First-principles data

* monoclinic Ge2SSe (P2_1/c): HSE06 (remark: doubtful: it includes the strain energy of another functional's geometry) formation energy from the elements -0.20 eV atom⁻¹
* VW2Si6 (C222), (001) surface, 19.3 Å film: HISS theoretical VBM–CBM gap 0.00 eV
* orthorhombic Mo2Al2B7C (Fmm2), far pair: SG4 (remark: doubtful: it includes the strain energy of another functional's geometry) pair interaction energy (negative = attractive) -0.106 eV
* orthorhombic SiS2 (Pna2_1), (100) face, 11.7 Å film: GW (G₀W₀@r2SCAN) theoretical minimum direct band gap 3.307 eV
* tetragonal Ag6ZnGa (P4/mmm), Ge_Ga, 1 in 4: GAM (remark: doubtful: it includes the strain energy of another functional's geometry) substitution energy E_sub 0.58 eV
* monoclinic In2Al3N5 (C2), V_N⁰ (next to 2 Al), 30-atom cell, from the pure elements: LDA (remark: doubtful: it includes the strain energy of another functional's geometry) E_form 4.28 eV
* monoclinic La2RuRh3Si2P2 (C2): SOGGA formation energy from the elements -1.16 eV atom⁻¹
* tetragonal ScAlGe (P4/nmm), (100) face, 7.7 Å film: r2SCAN WF 3.81 eV
* Pt2Au2Cu3 (P-1): LDA N(E) within ~0.2 eV of EF 0.401 states/eV per atom
* rhombohedral NiGaF6 (R-3), (10-10) face, 7.1 Å film: PBEsol maximum spin magnetic moment on a single atom 1.927 μB
* orthorhombic NbSe5 (Cmcm), two-dimensional structure, 1 layer: PET-OMAD-S (machine-learned potential) (remark: doubtful: it includes the strain energy of another functional's geometry) formation energy from the elements -0.46 eV atom⁻¹
* lithium niobate-type ZnGeO3, Cd_Zn, 1 in 8: vdW-DF2 substitution energy E_sub 1.19 eV
* anti-CdI2-type Ti2O (P-3m1), Au substituting for Ti, 12.5% Au: r2SCAN unit cell dimension a 2.978 angstrom, c 4.929 angstrom, ⟨dNN⟩ (dopant site, 3-fold coordination) 2.582 angstrom, relative variation of the volume per atom 4.324 %
* Ag2ZnSnSTe3 (Cm), As substituting for Te (site 2 of 2), 1 in 12: r2SCAN substitution energy E_sub 0.76 eV
* MnFeCo2Ni4 (P4/mmm), Ru substituting for Co (next to 4 Mn and 8 Ni), 1 in 8: r2SCAN substitution energy E_sub 0.44 eV
* HfSnO4 (P2/c), (010) surface, 11.5 Å film: HISS ionization energy 8.84 eV